Computed values

hydroxylated α-Al₂O₃(0001) surface with 15.3 bridging OH groups per nm², surface O atom (bonded to 2 Al, and to Al of the adsorbate; accepting an H bond from O; level with the adsorbate-free surface's top heavy atom; one of 2 alike) beside the adsorbed product of the step O-H* + O-AlMe(OiPr)* → (O)2Al(OiPr)* + CH4 (earlier: AlMe2(OiPr) monomer binds at O-H and loses Me as CH4), surface coverage 0.73 nm⁻² by r²SCAN+rVV10 (remark: the product may have lower forms) => O-Al bond length (min) 1.77 Å, longest O-Al bond distance 1.95 Å, d(O–Al_ads) 1.74 Å, hydrogen-bond distance to the H of the donor O–H group 2.22 Å